Task: estimate the r2SCAN+rVV10 result for CrCl3 in P63/mcm.
Answer: hole effective mass in the heaviest direction 15.18 m0, energy separation between the highest and second-highest valence bands at the VBM k-point 0.00 eV, smallest vertical gap to the next band up among states near the conduction band edge 0.00 eV and smallest energy separation to the next band among states near the valence band maximum 0.00 eV

Q: What does DFT (r2SCAN) give for HgGeB2O6 in R-3?
A: The hole effective mass in the heaviest direction is 8.69 m0, the energy separation between the highest and second-highest valence bands at the VBM k-point is 0.72 eV, the minimum same-k energy spacing from the lowest conduction band to the next near the conduction band minimum is 3.19 eV and the smallest energy separation to the next band among states near the valence band maximum is 0.15 eV.

Q: What does r2SCAN+rVV10 give for SmNaSe2 in R-3m?
A: The hole effective mass in the heaviest direction is 1.09 m0, the DOS effective mass md* for holes is 2.30 m0, the energy separation between the highest and second-highest valence bands at the VBM k-point is 0.00 eV and the smallest energy separation to the next band among states near the valence band maximum is 0.00 eV.

Q: What does DFT (r2SCAN) give for Bi2Mn2Ca in P21/m?
A: The hole effective mass in the heaviest direction is 2.64 m0, the energy separation between the highest and second-highest valence bands at the VBM k-point is 0.76 eV, the smallest vertical gap to the next band up among states near the conduction band edge is 0.08 eV and the smallest energy separation to the next band among states near the valence band maximum is 0.03 eV.

Task: estimate the DFT (r2SCAN) result for YNaS2 in R-3m.
Answer: hole effective mass in the heaviest direction 2.11 m0, energy separation between the highest and second-highest valence bands at the VBM k-point 0.00 eV, minimum same-k energy spacing from the lowest conduction band to the next near the conduction band minimum 2.60 eV, smallest energy separation to the next band among states near the valence band maximum 0.00 eV, energy separation between the CBM and the opposite-spin conduction band edge 0.00 eV and depth of the highest opposite-spin valence state below the valence band maximum 0.00 eV

Q: What does r2SCAN+rVV10 give for Na2TeO3 in P21/c?
A: The hole effective mass in the heaviest direction is 1.65 m0, the energy separation between the highest and second-highest valence bands at the VBM k-point is 0.50 eV, the smallest vertical gap to the next band up among states near the conduction band edge is 0.00 eV, the smallest energy separation to the next band among states near the valence band maximum is 0.22 eV, the energy separation between the CBM and the opposite-spin conduction band edge is 0.00 eV and the depth of the highest opposite-spin valence state below the valence band maximum is 0.00 eV.

Q: What does DFT (r2SCAN) give for ScBa2SbO6 in Fm-3m?
A: The hole effective mass in the heaviest direction is 2.01 m0, the energy separation between the highest and second-highest valence bands at the VBM k-point is 0.00 eV, the smallest vertical gap to the next band up among states near the conduction band edge is 1.01 eV, the smallest energy separation to the next band among states near the valence band maximum is 0.00 eV, the energy separation between the CBM and the opposite-spin conduction band edge is 0.00 eV and the depth of the highest opposite-spin valence state below the valence band maximum is 0.00 eV.

Q: What does DFT (r2SCAN) give for Cd5Te4I2 in P-4m2?
A: The hole effective mass in the heaviest direction is 3.13 m0, the energy separation between the highest and second-highest valence bands at the VBM k-point is 0.00 eV, the smallest vertical gap to the next band up among states near the conduction band edge is 0.98 eV, the smallest energy separation to the next band among states near the valence band maximum is 0.00 eV and the electron effective mass averaged in the layer plane from r2SCAN is 0.14 m0.

Q: What does r2SCAN+rVV10 give for CsCuCl2 in Cmcm (remark: or more)?
A: The hole effective mass in the heaviest direction is 50 m0.

Q: What does DFT (r2SCAN) give for monoclinic ScOF in P21/c (remark: or more)?
A: The hole effective mass in the heaviest direction is 50 m0.

Q: What does DFT (r2SCAN) give for InMg2SbO6 in R3?
A: The hole effective mass in the heaviest direction is 4.88 m0, the energy separation between the highest and second-highest valence bands at the VBM k-point is 0.18 eV, the smallest vertical gap to the next band up among states near the conduction band edge is 3.86 eV, the smallest energy separation to the next band among states near the valence band maximum is 0.02 eV, the energy separation between the CBM and the opposite-spin conduction band edge is 0.00 eV and the depth of the highest opposite-spin valence state below the valence band maximum is 0.00 eV.

Task: estimate the r2SCAN+rVV10 result for TaCu2KSe4 in Ama2.
Answer: hole effective mass in the heaviest direction 2.62 m0, energy separation between the highest and second-highest valence bands at the VBM k-point 0.68 eV, smallest vertical gap to the next band up among states near the conduction band edge 0.00 eV and smallest energy separation to the next band among states near the valence band maximum 0.01 eV

Q: What does DFT (r2SCAN) give for rhombohedral BiBaO3?
A: The hole effective mass in the heaviest direction is 0.71 m0, the energy separation between the highest and second-highest valence bands at the VBM k-point is 1.83 eV, the smallest vertical gap to the next band up among states near the conduction band edge is 4.19 eV and the smallest energy separation to the next band among states near the valence band maximum is 1.43 eV.

Q: What does a calculation of effective masses (r2SCAN on HSE06's structure, without spin-orbit coupling) give for layered perovskite TiLaKO4?
A: The hole effective mass in the heaviest direction is 32 m0, the energy separation between the highest and second-highest valence bands at the VBM k-point is 0.53 eV, the smallest vertical gap to the next band up among states near the conduction band edge is 0.00 eV and the smallest energy separation to the next band among states near the valence band maximum is 0.10 eV.

Task: estimate the DFT (r2SCAN) result for spinel CdAl2O4 in Fd-3m.
Answer: hole effective mass in the heaviest direction 1.54 m0, energy separation between the highest and second-highest valence bands at the VBM k-point 0.07 eV, smallest vertical gap to the next band up among states near the conduction band edge 4.01 eV and smallest energy separation to the next band among states near the valence band maximum 0.00 eV

Q: What does r2SCAN+rVV10 give for HgBiI5 in P4/n?
A: The hole effective mass in the heaviest direction is 2.56 m0, the energy separation between the highest and second-highest valence bands at the VBM k-point is 0.15 eV, the smallest vertical gap to the next band up among states near the conduction band edge is 0.24 eV and the smallest energy separation to the next band among states near the valence band maximum is 0.01 eV.